Calculated properties

gaseous W(NtBu), name: (tert-butylimido)tungsten
functional: B2GP-PLYP-D3(BJ)//ωB97X-D3(BJ)
remark: not checked against measurements; spin-contaminated
vertical IE: 6.65 eV
IP_ad: 6.61 eV
electron affinity at the fixed neutral geometry: 0.42 eV
electron affinity (adiabatic): 0.45 eV
anion VDE: 0.77 eV

gaseous Hf(NMe2)(OH)2, name: (dimethylamido)dihydroxohafnium
functional: PBE0-D3(BJ)//ωB97X-D3(BJ)
remark: not checked against measurements
vertical IE: 6.18 eV
IP_ad: 5.97 eV
electron affinity at the fixed neutral geometry: 0.17 eV
electron affinity (adiabatic): 0.32 eV
anion VDE: 0.74 eV

gaseous FeOBr, name: bromooxoiron
functional: CCSD(T)//ωB97X-D3(BJ)
remark: not checked against measurements
vertical IE: 10.67 eV
electron affinity at the fixed neutral geometry: 2.43 eV
electron affinity (adiabatic): 2.49 eV
anion VDE: 2.60 eV

gaseous TaFCl3, name: trichlorofluorotantalum
functional: ωB97M-V//ωB97X-D3(BJ)
remark: not checked against measurements
vertical IE: 8.02 eV
IP_ad: 7.33 eV
electron affinity at the fixed neutral geometry: 1.28 eV